## Pd₂Ni (space group No. 139), AFM, alternating (001) planes
HSE06 results
remark: doubtful: the run may have ended in a false, metastable or unconverged electronic or spin state
density of states within about 0.4 eV of the Fermi level: 0.367 states/eV per atom
largest spin moment on one atom: 1.343 μB

## IrCo₄Ni₂ (space group No. 160), biaxially strained by -3% in the (0001) plane, cell otherwise fixed
r2SCAN results
mean distance to the nearest neighbour: 2.435 Å
shortest distance from Co to its first shell of neighbours: 2.418 Å
longest distance from Co to its first shell of neighbours: 2.609 Å

## Sr₂AgBi (space group No. 123), P4/mmm ordered phase, 67% dissimilar pairs
r2SCAN results
density: 6.284 g/cm³
mean distance to the nearest neighbour: 3.485 Å

## Al2PAs (space group Pmn21), -2.4% uniaxial strain along [010]
GFN1-xTB (tight binding) results
energy relative to the unstrained cell: 3.542 meV/atom
uniaxial stress, positive in tension: -2.173 GPa

## Mn₄P₃ (space group No. 12), pressure: 12 GPa
PBEsol results
remark: doubtful: the cells may be in different spin or electronic states, so their differences needn't come from the stated change
magnetic moment: 0.39 μB/atom

## Pd₇Sn₃ (space group No. 12), +3% biaxial strain parallel to (001)
HSE03 results
volume: 16.9 Å³/atom

## HfZrO2Se2 (space group Pmm2), at 10 GPa
HSE06@PBE results
computed band gap: 1.73 eV

## Ga₂CrTeO₈ (space group No. 65)
PET-OMat-S (machine-learned potential) results
bulk modulus: 178 GPa

## LaCuIn (space group P63/mmc)
PET-MAD-S 1.6 (machine-learned potential) results
lowest optical phonon at the zone centre (negative if imaginary): -38.15 cm⁻¹

## Ti5CuAl4 (space group P4/mmm)
HSE06 results
density of states within about 0.2 eV of the Fermi level: 0.464 states/eV per atom

## IrPtNi₄Al₆ (space group No. 107)
optB88-vdW results
computed band gap: 0.00 eV

## BaMnZnF6 (space group P312)
LDA+U results
magnetic moment: 0.56 μB/atom

## UPd₂Ga₂ (space group No. 139)
HSE06 results
volume: 18.7 Å³/atom

## Ca₃In₃Sn₂VO₁₄ (space group No. 150)
r2SCAN results
density: 4.946 g/cm³
mean distance to the nearest neighbour: 2.005 Å
lattice constant a: 8.465 Å
lattice constant c: 5.286 Å
mean distance from the In site to its 4 nearest neighbours: 2.090 Å

## K4Cu2PSb (space group Amm2)
HSE06 results
formation energy: -0.40 eV/atom

## Mg2ZrTiO6 (space group R3), +1.2% biaxial strain in the (11-20) plane
GW (G0W0@PBEsol) results
computed band gap: 5.65 eV

## Cs2NaYbCl6 (space group Fm-3m), +2.4% biaxial strain in the (001) plane
rSCAN results
electron effective mass: 0.85 m_e

## SnZn₄Se₅ (space group No. 139), pressure: 5 GPa
OFR2 results
density of states within about 0.2 eV of the Fermi level: 0.194 states/eV per atom

## TiMn₂Se₆ (space group No. 164), pressure: 4 GPa
PBEsol+SOC results
magnetic moment: 0.61 μB/atom

## ordered Mg₀.₂₅Cd₀.₅Zn₀.₂₅Te (space group No. 160)
r2SCAN results
electron effective mass: 0.13 m_e

## RhCo₂Cu₂Al (space group No. 44)
r2SCAN results
density: 8.401 g/cm³
mean distance to the nearest neighbour: 2.420 Å
lattice constant a: 4.153 Å
lattice constant b: 4.904 Å
lattice constant c: 7.276 Å
mean distance from the Rh site to its 11 nearest neighbours: 2.578 Å

## BaAl₄ (space group No. 139)
LDA results
density of states within about 0.2 eV of the Fermi level: 0.291 states/eV per atom

## Nb₂SiC (space group No. 194)
WC results
density of states within about 0.2 eV of the Fermi level: 0.356 states/eV per atom

## Al₁₀N₈AsP (space group No. 21)
r2SCAN results
density: 3.342 g/cm³
mean distance to the nearest neighbour: 1.960 Å
lattice constant a: 4.602 Å
lattice constant b: 22.89 Å
lattice constant c: 4.602 Å
mean distance from the Al site to its first shell of neighbours: 1.923 Å